Simulation summary

C1 Cl1 La1 N2 (P2_1/m, monoclinic), +3% equibiaxial strain in (001) by optB88-vdW -> electron band mass 3.04 m0
Au3 Rb3 Sb2 (R-3m, rhombohedral), -2.25% uniaxial deformation along [0001] by RPBE -> electron band mass 0.40 m0
anosovite-type Ta3N5, -3.6% (001) biaxial strain, out-of-plane dimension fixed by DFT-PBE -> electron band mass 0.35 m0
Ba3TiO5 (I4/mcm), -0.5% biaxial strain in the (110) plane by vdW-DF2 (remark: doubtful) -> electron band mass 1.58 m0